With r2SCAN+D4, we obtain for CCl2F2 (space group Fdd2) a computed band gap of 6.04 eV.

With r2SCAN meta-GGA, we obtain for Y4ZrN5 (space group C2/m) a computed band gap of 0.00 eV.

With HSE06 hybrid DFT, we obtain for Te2O5 (space group P21) a computed band gap of 3.29 eV.

With r2SCAN meta-GGA, we obtain for Sc4CoAl (space group F-43m) a computed band gap of 0.00 eV.